DFT results

single W adatom on Cu(111) with 0.25 ML Si substituted into the top layer by r2SCAN+rVV10 (remark: not checked against measurements; functionals disagree on its spin; the added element's arrangement is assumed) -> adatom migration barrier for hopping in the most favourable direction 0.681 eV, barrier for replacement of a surface-layer atom by the adatom (exchange process) 0.543 eV
Au/Rh(111) (single adatom, 3% biaxial compression) by DFT (PBEsol) (remark: not checked against measurements) -> adatom migration barrier for hopping in the most favourable direction 0.122 eV
Ni/Al(111) (single adatom, 1.5% biaxial compression) by RPBE (remark: not checked against measurements) -> adatom migration barrier for hopping in the most favourable direction 0.051 eV, barrier for replacement of a surface-layer atom by the adatom (exchange process) 0.456 eV
single Pt atom adsorbed on W(211) by RPBE (remark: the same calculation in r2SCAN+rVV10 missed its lab check on barriers) -> adatom migration barrier for hopping in the most favourable direction 0.376 eV
single Au adatom on graphene with its in-plane lattice constant expanded by 1.5% in both directions by rev-vdW-DF2 (remark: the same calculation in r2SCAN+rVV10 missed its lab check on barriers) -> adatom migration barrier for hopping in the most favourable direction 0.035 eV